Calculated properties

* Sr2CaI6 (P4_2/mnm): r²SCAN (remark: no self-trapped carrier was found) stabilization energy due to electron self-trapping 0.00 eV, small electron polaron binding energy on a metal or metalloid site 0.00 eV